DFT results

| crystal | case | method | remark | result |
|---|---|---|---|---|
| (0001) surface of β-Si3N4 covered with NH2 (6.0 nm⁻²) and NH (6.0 nm⁻²) | reaction N-TaCl4* + N2H4 → N-TaCl3(NHNH2)* + HCl (co-reactant's ligand exchange; following N-H* + TaCl5 → N-TaCl4* + HCl; the grafted Ta is bonded to one N of the surface; one surface proton has also moved), lateral cell size 1.50 nm² | transition-state theory on rev-vdW-DF2//r2SCAN+rVV10 | r2SCAN+rVV10 missed its lab check on barriers; a higher saddle may lie on the way; other bonds change too; the products lie above the transition state | log10 of the rate of crossing the barrier in s⁻¹ (from the gas at 1 Torr, per free site, 200 °C) -2.9; log10 of the rate of crossing the barrier in s⁻¹ (from the gas at 1 Torr, per free site, 300 °C) -2.3; log10 of the rate of crossing the barrier in s⁻¹ (from the gas at 1 Torr, per free site, 400 °C) -1.9; log10 of the rate constant of crossing the barrier in s⁻¹ (from the adsorbed state, 100 °C) -3.8; log10 of the rate constant of crossing the barrier in s⁻¹ (from the adsorbed state, 200 °C) -0.6; log10 of the rate constant of crossing the barrier in s⁻¹ (from the adsorbed state, 300 °C) 1.4 |
| (101)-oriented alpha-cristobalite SiO2 with a silanol number of 4.9 OH/nm2 (all single silanols) | reaction B-O-H* + AlMe3 → B-O-AlMe2* + CH4 (next cycle's ligand exchange; following O-H* + BCl3 → O-BCl2* + HCl and then O-BCl2* + H2O → O-BCl(OH)* + HCl and then O-BCl(OH)* + H2O → O-B(OH)2* + HCl; the grafted B is bonded to one O of the surface), lateral cell size 1.63 nm² | transition-state theory on RPBE//r2SCAN+rVV10 | r2SCAN+rVV10 missed its lab check on barriers | log10 of the rate of crossing the barrier in s⁻¹ (from the gas at 1 Torr, per free site, 200 °C) -1.5; log10 of the rate of crossing the barrier in s⁻¹ (from the gas at 1 Torr, per free site, 300 °C) -1.2; log10 of the rate of crossing the barrier in s⁻¹ (from the gas at 1 Torr, per free site, 400 °C) -1.0; log10 of the rate constant of crossing the barrier in s⁻¹ (from the adsorbed state, 100 °C) 9.8 |
| Ge(110):F with one F per top Ge | etch step (*Ge)GeF3 + Br(g) → *Ge• + GeBrF3(g) (Br• breaking the last Ge-Ge back bond; once the site has reacted with 2 F2), A = 1.36 nm² per surface cell | transition-state theory on HSE06-D3(BJ)//r2SCAN+rVV10 with a ωB97M-V cluster correction | r2SCAN+rVV10 missed its lab check on barriers; semilocal DFT tends to lower or remove radicals' barriers; without the halogen atom's spin-orbit coupling | log10 of the rate of crossing the barrier in s⁻¹ (from the gas at 1 Torr, per free site, 25 °C) -0.3; log10 of the rate of crossing the barrier in s⁻¹ (from the gas at 1 Torr, per free site, 250 °C) 1.6; log10 of the rate of crossing the barrier in s⁻¹ (from the gas at 1 Torr, per free site, 600 °C) 2.6 |
| clean Si(111)-(2×2) adatom reconstruction | reaction GeH3Cl(g) → GeH3* + Cl* (dissociative adsorption; GeH3 goes to the Si rest atom and Cl to the Si adatom) at an adatom and the nearest rest atom (bare Si and bare Si), lateral cell area of 1.54 nm² | transition-state theory on r2SCAN+rVV10 | this method missed its lab check on barriers | log10 of the rate of crossing the barrier in s⁻¹ (from the gas at 1 Torr, per free site, 400 °C) 1.2; log10 of the rate of crossing the barrier in s⁻¹ (from the gas at 1 Torr, per free site, 600 °C) 1.5; log10 of the rate of crossing the barrier in s⁻¹ (from the gas at 1 Torr, per free site, 800 °C) 1.8; log10 of the rate of crossing the barrier in s⁻¹ (from the gas at 1 Torr, per free site, 1000 °C) 2.0; log10 of the rate constant of crossing the barrier in s⁻¹ (from the adsorbed state, 400 °C) 9.3; log10 of the rate constant of crossing the barrier in s⁻¹ (from the adsorbed state, 600 °C) 10.0 |